{"formula": "Ni-Pt-Ga compound NiPt6Ga2", "sg": "C2/m", "xc": "r2SCAN", "shear modulus μ [GPa]": 48, "E-modulus [GPa]": 133}
{"formula": "La7ScTi8Sb8O48(0001) surface", "sg": "P312", "xc": "r2SCAN", "surface energy per unit area [J/m2]": 1.19}
{"formula": "Tl3AsO3", "sg": "R3m", "xc": "HSE06", "calculated minimum vertical gap between the valence and conduction bands [eV]": 2.61}
{"formula": "cesium copper thorium telluride (CsCuThTe3)", "sg": "Cmcm", "case": "(010) surface plane", "xc": "r²SCAN+rVV10", "surface energy per unit area [J/m2]": 0.33}
{"formula": "Li2SbAsO6", "sg": "R3", "xc": "evGW0", "calculated band gap [eV]": 6.51}
{"formula": "holmium copper scandium oxide (Ho2Cu3ScO6)", "sg": "P63/mcm", "xc": "the study of doping limits (r²SCAN, against HSE06's band edges)", "p-type pinning energy relative to the VBM [eV]": -0.19, "upper limit of the Fermi level under n-type doping, measured down from the CBM [eV]": 2.04}
{"formula": "Sc3Hf3Hg2PbB8N", "sg": "P3m1", "case": "non-spin-polarized", "xc": "r2SCAN", "volume [Å³/atom]": 13.1}
{"formula": "CuCo2O4H", "sg": "R-3m", "xc": "r²SCAN+U", "volume [Å³/atom]": 8.7}
{"formula": "strontium zinc manganese fluoride (Sr7ZnMn16F48)", "sg": "P31m", "xc": "r2SCAN", "volume [Å³/atom]": 15.2}
{"formula": "manganese ruthenium telluride (MnRuTe)", "sg": "F-43m", "case": "(110) surface plane", "xc": "r2SCAN", "surface energy per unit area [J/m2]": 1.05}
{"formula": "yttrium aluminum rhodium oxide (Y23Al8RhO48)", "sg": "P1", "xc": "HSE06", "calculated band gap [eV]": 3.74}
{"formula": "Mg9Zn3GeSe13", "sg": "R3", "xc": "r2SCAN", "shear modulus μ [GPa]": 14, "E-modulus [GPa]": 38}